Calculated properties

Compound	Space group	Theory	Mean electron mass [electron masses]
orthorhombic Cd2Zn2STe3	Amm2, No. 38	AK13	0.23